monoclinic Ga₅AlP₄As₂ (space group Cm, No. 8), -3% biaxial strain in the (100) plane by DFT (PBEsol) -> lattice parameter along the a axis 17.39 Å, lattice constant b 3.783 Å, cell parameter along the c axis 7.569 Å, density ρ 4.437 g/cm^3, mean NN distance 2.346 Å, minimum first-shell distance around As 2.402 Å
monoclinic CdPTe₃ (space group C2/m, No. 12), +2.4% biaxial strain in the (001) plane by PBE+D3(BJ) -> lattice parameter along the a axis 7.133 Å, lattice constant b 12.36 Å, cell parameter along the c axis 7.368 Å, density ρ 5.676 g/cm^3, mean NN distance 2.536 Å, minimum first-shell distance around Cd 3.020 Å
tetragonal Mn-Fe-Ni compound MnFeNi₆ (space group P4/mmm, No. 123), +3.6% uniaxial strain along [001] by DFT (PBE) -> lattice parameter along the a axis 4.968 Å, cell parameter along the c axis 3.690 Å, density ρ 8.442 g/cm^3, mean NN distance 2.473 Å, minimum first-shell distance around Fe 2.484 Å, distance from Fe to its farthest first-shell neighbor 2.537 Å
monoclinic tungsten titanium oxide WTi₃O₈ (space group C2/m, No. 12), +2.25% biaxial strain in the (010) plane by DFT (PBE) -> lattice parameter along the a axis 9.652 Å, lattice constant b 5.837 Å, cell parameter along the c axis 4.814 Å, density ρ 5.578 g/cm^3, mean NN distance 1.979 Å, minimum first-shell distance around Ti 1.963 Å